Computed values

Bi5As11O23 in P1 | r2SCAN | mean atomic volume 16.4 Å3/atom
Bi2GeS4 in R-3m | HSE06+D3 | mean atomic volume 23.1 Å3/atom
PtEr in Pnma, no spin | r2SCAN | mean atomic volume 21.2 Å3/atom
Fe15Pd44Be in P4/m | r2SCAN | mean atomic volume 14.3 Å3/atom